cubic PtAl$_{2}$ (platinum dialuminide) (#225), Re dopant on an Al site, Δμ$_{i}$ ≤ 0 and vacancy E$_{f}$ ≥ 0 as the only bounds on the rich limits, no limits from other compounds
functional: optB86b-vdW on r2SCAN geometries
remark: not checked against measurements
Re impurity formation energy in the Pt-rich limit, referenced to bulk Re: 1.54 eV
Re impurity formation energy in the Al-rich limit, referenced to bulk Re: 2.86 eV